With DFT (r2SCAN), we obtain for C at the O position adjacent to W at the In position in bixbyite In<sub>2</sub>O<sub>3</sub> (charge +1, on the In site with 6 O at 2.13 to 2.23 Å, atom: O with 1 W at 1.94 Å and 3 In at 2.26 to 2.39 Å, 1.9 Å from the defect) an O Bader charge q (ground state) of -1.23 e and a change in O Bader charge relative to the perfect crystal of 0.06 e. With r²SCAN on r²SCAN+rVV10 geometries, we obtain for an O atom (in C6O5W; bonded to C, and to Ti of the surface; one of 2 alike) of reacted W(CO)6 (split into C6O5W (on Si and Ti) and O (on Si and Ti)) on bare (001) surface of C54-TiSi<sub>2</sub> (surface coverage 0.64 nm⁻²) (remark: the thin slab distorts; the surface is metastable, as it has a lower form; other products may be lower) a ground-state QTAIM charge of O of -1.24 e, a Bader charge of O with the core hole (hole charge included) of -0.80 e, a gain in QTAIM electron population of the adsorbate due to the core hole (exaggerates the charge transfer) of 0.72 and a CLS_max − CLS_min for O 1s over like atoms (initial state) of 0.18 eV. With DFT (r2SCAN), we obtain for Mg at the Ga position adjacent to S at the O position in β-Ga<sub>2</sub>O<sub>3</sub> in C2/m (q = +1, sites: Ga (6 O at 1.94–2.07 Å) and O (3 Ga at 1.84–1.94 Å)) a Bader charge of one O atom 2.9 Å from the defect center of -1.17 e, an O Bader charge averaged over 2 atoms located 3.1 Å from the center of the defect of -1.29 e, a Bader charge of one O atom 3.3 Å from the defect center of -1.35 e, a Bader charge of one Ga atom 3.6 Å from the defect center of 1.90 e, a Bader charge of one Ga atom 3.8 Å from the defect center of 2.00 e and a Bader charge of one O atom 3.9 Å from the defect center of -1.30 e. Calculations on a surface O atom (bonded to 3 La, and to Si of the adsorbate; 0.6 Å above the adsorbate-free surface's top heavy atom) beside reacted SiCl4 (split into Cl3Si (on La and O) and Cl (on La)) on clean h-La<sub>2</sub>O<sub>3</sub>(0001) surface (surface coverage 0.83 nm⁻²) with r²SCAN on r²SCAN+rVV10 geometries (remark: other products may be lower; a little less sure, as it converged slowly) yield a Bader charge of O with the core hole (hole charge included) of -0.91 e. With r²SCAN on r²SCAN+rVV10 geometries, we obtain for an O atom (bonded to Mo; accepting an H bond from N; one of 2 alike) of intact adsorbed MoO2Cl2 on GaN(10-10), with one NH2 on each top Ga and one H on each top N (coverage 1.01 per nm²) (remark: less sure, as electrons probably drifted into a level that the hole pulls down) a Bader charge of O with the core hole (hole charge included) of -0.59 e and a gain in QTAIM electron population of the adsorbate due to the core hole (exaggerates the charge transfer) of 0.23. With r²SCAN on r²SCAN+rVV10 geometries, we obtain for a surface O atom (bonded to H and Zn, and to Si of the adsorbate; donating an H bond to O; 0.5 Å above the adsorbate-free surface's top heavy atom) beside intact adsorbed SiMe2(NMe2)2 on hydroxylated wz-ZnO(0001) (5.6 μ-OH nm⁻²) (surface coverage 0.92 nm⁻²) (remark: the slab has an unscreened polarization field; a bond of the surface opens) a ground-state QTAIM charge of O of -1.44 e and a Bader charge of O with the core hole (hole charge included) of -0.90 e. Calculations on a surface O atom (bonded to 2 Hf, and to Si of the adsorbate; level with the adsorbate-free surface's top heavy atom) beside intact adsorbed SiF4 on clean monoclinic HfO<sub>2</sub>(-111) surface (surface coverage 0.76 nm⁻²) with r²SCAN on r²SCAN+rVV10 geometries (remark: at best metastable, as a reacted form is lower) yield a ground-state QTAIM charge of O of -1.47 e and a Bader charge of O with the core hole (hole charge included) of -0.85 e. With DFT (r2SCAN), we obtain for Ta at the Hf position adjacent to the O vacancy in HfZrO<sub>4</sub> in Pc (polar orthorhombic polymorph, (001) planes occupied alternately by hafnium and zirconium, defect of net charge -3 at the oxygen position 2.04 to 2.16 Å from 2 Zr and 2.13 Å from 1 Hf) an O Bader charge averaged over 2 atoms located 3.2 Å from the center of the defect of -1.34 e, an O Bader charge averaged over 3 atoms located 3.5 Å from the center of the defect of -1.35 e, a Bader charge of one O atom 3.6 Å from the defect center of -1.31 e, a Bader charge of one O atom 3.7 Å from the defect center of -1.29 e, a Bader charge of one O atom 4.0 Å from the defect center of -1.35 e and a Bader charge of one O atom 4.9 Å from the defect center of -1.34 e. With DFT (r2SCAN), we obtain for an excess oxygen atom in a-Ti<sub>35</sub>Al<sub>15</sub>N<sub>50</sub> (in one cell, at the highest saddle of the easiest endless path, with nearby atoms Al 1.75, Al 1.81, Al 1.93, Al 2.18 Å away) (remark: a learned potential made the glass) a partial charge on oxygen from Bader analysis of -1.69 e, an approximate partial atomic volume of oxygen of 9.3 Å³ and a max. displacement u<sub>max</sub> of the host atoms (reached by N) of 0.89 Å. Calculations on La on Zr's site next to Ti on Zr's site in monoclinic ZrO2 in P21/c (charge -1) with DFT (r2SCAN) yield an O Bader charge averaged over 2 atoms located 3.1 Å from the center of the defect of -1.35 e, an O Bader charge averaged over 2 atoms located 3.2 Å from the center of the defect of -1.29 e, a Bader charge of one O atom 3.3 Å from the defect center of -1.31 e, a Bader charge of one O atom 3.5 Å from the defect center of -1.33 e, an O Bader charge averaged over 2 atoms located 4.0 Å from the center of the defect of -1.35 e and a Bader charge of one O atom 4.3 Å from the defect center of -1.36 e. With r²SCAN on r²SCAN+rVV10 geometries, we obtain for an O atom (in C4MoO4; bonded to C, and to 3 Ti of the surface; one of 3 alike) of reacted Mo(CO)6 (split into C4MoO4 (on Ti), C (on Ti), O (on Ti) and CO (on Ti)) on clean Ti(0001) (surface coverage 0.84 nm⁻²) (remark: other products may be lower) a ground-state QTAIM charge of O of -1.24 e, a Bader charge of O with the core hole (hole charge included) of -0.79 e, a gain in QTAIM electron population of the adsorbate due to the core hole (exaggerates the charge transfer) of 0.71 and a CLS_max − CLS_min for O 1s over like atoms (initial state) of 0.12 eV. Calculations on Hf at the Al position adjacent to the Al vacancy in alpha-Al<sub>2</sub>O<sub>3</sub> (charge state -2) with DFT (r2SCAN) yield a Bader charge of one O atom 2.7 Å from the defect center (lower value of the 2 types at that distance) of -1.67 e, a Bader charge of one O atom 2.7 Å from the defect center (higher value of the 2 types at that distance) of -1.58 e, a Bader charge of one O atom 3.0 Å from the defect center of -1.45 e, a Bader charge of one O atom 3.2 Å from the defect center of -1.64 e, a Bader charge of one O atom 3.5 Å from the defect center of -1.64 e and a Bader charge of one Al atom 3.9 Å from the defect center of 2.51 e. Calculations on an extra O atom in amorphous Ru80P20 (in one cell, at the highest saddle of the easiest endless path, with nearby atoms Ru 1.99, Ru 2.02, Ru 2.03, Ru 2.20, Ru 2.32 Å away) with DFT (r2SCAN) (remark: a learned potential made the glass) yield a partial charge on oxygen from Bader analysis of -0.97 e, an approximate partial atomic volume of oxygen of 8.2 Å³ and a max. displacement u<sub>max</sub> of the host atoms (reached by Ru) of 0.94 Å. Calculations on an O atom (bonded to C, and to Cu of the surface) of intact adsorbed acetic acid on clean Cu(100) (surface coverage 0.99 nm⁻²) with r²SCAN on r²SCAN+rVV10 geometries yield a ground-state QTAIM charge of O of -1.22 e, a Bader charge of O with the core hole (hole charge included) of -0.75 e and a gain in QTAIM electron population of the adsorbate due to the core hole (exaggerates the charge transfer) of 0.62. Calculations on a surface O atom (bonded to 2 Si, and to Hf of the adsorbate; 2.2 Å below the adsorbate-free surface's top heavy atom) beside intact adsorbed HfCl4 on (101)-oriented α-cristobalite SiO<sub>2</sub> with 4.9 × 10¹⁴ surface OCH<sub>3</sub> groups/cm² (surface coverage 0.61 nm⁻²) with r²SCAN on r²SCAN+rVV10 geometries yield a ground-state QTAIM charge of O of -1.61 e and a Bader charge of O with the core hole (hole charge included) of -0.92 e. With DFT (r2SCAN), we obtain for Ga at the Mg position adjacent to the Mg vacancy in MgO in Fm-3m (charge -1, atom: O with 1 Ga at 1.96 Å and 4 Mg at 2.00 to 2.15 Å, 2.0 Å from the defect) an O Bader charge q (ground state) of -1.54 e and a change in O Bader charge relative to the perfect crystal of 0.13 e. With r²SCAN on r²SCAN+rVV10 geometries, we obtain for an O atom (bonded to H and C; donating an H bond to O) of intact adsorbed acetylacetone (enol) on unpassivated diamond (100) 2×1 with symmetric dimers (surface coverage 0.99 nm⁻²) (remark: at best metastable, as a reacted form is lower) a ground-state QTAIM charge of O of -1.23 e, a Bader charge of O with the core hole (hole charge included) of -0.92 e and a gain in QTAIM electron population of the adsorbate due to the core hole (exaggerates the charge transfer) of 0.40. Calculations on an O atom (bonded to 3 Hf at 2.01 to 2.16 Å; 2.7 Å from the defect's centre; 4.1 Å into the monoclinic HfO2(010) from the electrode's outer plane) at H on O's site (2.0 Å into the monoclinic HfO2(010) from the electrode's outer plane) in a stack of m-phase HfO<sub>2</sub>(010) film between TiN(001) contacts with 3.7 added oxygen atoms per square nanometer with DFT (r2SCAN) (remark: one small model of the interface) yield a ground-state QTAIM charge of O of -1.33 e and a change in the atom's electron count on creating its core hole, for bands within about 1 eV of the Fermi level of 0.00. Calculations on Ir at the Ti position in rutile TiO<sub>2</sub> (charge state -1) with DFT (r2SCAN) yield an O Bader charge averaged over 6 atoms located 2.0 Å from the center of the defect of -1.07 e, a Ti Bader charge averaged over 2 atoms located 2.9 Å from the center of the defect of 2.32 e, an O Bader charge averaged over 4 atoms located 3.5 Å from the center of the defect of -1.17 e and an O Bader charge averaged over 3 atoms located 3.6 Å from the center of the defect of -1.18 e. With r²SCAN on r²SCAN+rVV10 geometries, we obtain for a surface O atom (bonded to Al, and to W of the adsorbate; level with the adsorbate-free surface's top heavy atom) beside intact adsorbed WF6 on AlN(10-10) with 1 ML of OH on Al and 1 ML of H on N (1 ML = one per top-layer atom of that element) (surface coverage 1.08 nm⁻²) (remark: the surface is metastable, as it has a lower form; partly dissociated, with a bond stretched by over 18%; at best metastable, as a reacted form is lower; a bond of the surface opens) a ground-state QTAIM charge of O of -1.18 e and a Bader charge of O with the core hole (hole charge included) of -0.74 e. With DFT (r2SCAN), we obtain for Ta at the Ti position in tetragonal SrTiO<sub>3</sub> (charge state +1) an O Bader charge averaged over 6 atoms located 2.0 Å from the center of the defect of -1.32 e, a Sr Bader charge averaged over 8 atoms located 3.4 Å from the center of the defect of 1.63 e, a Bader charge of one Ti atom 3.9 Å from the defect center of 2.30 e and an O Bader charge averaged over 2 atoms located 4.3 Å from the center of the defect of -1.30 e. With DFT (r2SCAN), we obtain for an O atom (bonded to 3 Al at 1.83 to 1.91 Å; 4.1 Å into the amorphous Al2O3 from the electrode's outer plane) in a stack of metal-insulator-metal structure with Pt(111) electrodes and an amorphous Al<sub>2</sub>O<sub>3</sub> dielectric (remark: one small model of the interface) a ground-state QTAIM charge of O of -1.70 e and a change in the atom's electron count on creating its core hole, for bands within about 1 eV of the Fermi level of 0.00.